compound  symmetry  system  method  surface energy σ [J/m^2]
sodium copper fluoride Na2CuF4  P21/c  (010) slab, 13.8 Å film  PBEsol  0.47